| Compound | Space group | Case | Method | Remark | Formation energy [eV] |
|---|---|---|---|---|---|
| orthorhombic Ti3Pt2NiSi3 | Imm2 | neutral missing Si atom (v_{Si}) (next to 2 Ni, 2 Pt and 6 Ti), relative to the pure elements, supercell of 36 atoms | r²SCAN | - | 4.6 |
| rhombohedral NiAl6 | R-3 | neutral antisite Ni on the Al sublattice (Ni_{Al}), 63-site supercell, μ_Ni at the Ni-rich limit | OFR2 | doubtful: it includes the strain energy of another functional's geometry | -1.1 |
| monoclinic ordered Mg0.5Cd0.5Te | C2/m | neutral missing Te atom (v_{Te}) (next to 4 Cd and 2 Mg), relative to the pure elements, supercell of 48 atoms | MACE-MPA-0 (machine-learned potential) | - | 0.7 |
| monoclinic TiNbO4 | Cm | neutral missing Nb atom (v_{Nb}) (site 2 of 3), relative to the pure elements, supercell of 36 atoms | MACE-MPA-0 (machine-learned potential) | - | 1.7 |
| rhombohedral ordered ZnS0.5Te0.5 | R3m | neutral missing S atom (v_{S}) (site 2 of 2), relative to the pure elements, supercell of 32 atoms | r²SCAN | - | 3.9 |
| Cd5ZnSe2Te4 | P3m1 | neutral Cd-on-Zn antisite, 48-atom cell, from the pure elements | r²SCAN | - | -0.1 |
| monoclinic Ta2W3Mo2 | C2/m | neutral missing Ta atom (v_{Ta}), relative to the pure elements, supercell of 28 atoms | HSE06 | doubtful: it includes the strain energy of another functional's geometry | 4.3 |
| triclinic ordered ZnS0.1Te0.9 | P1 | neutral missing Te atom (v_{Te}) (site 5 of 9), relative to the pure elements, supercell of 40 atoms | MACE-MPA-0 (machine-learned potential) | - | 2.9 |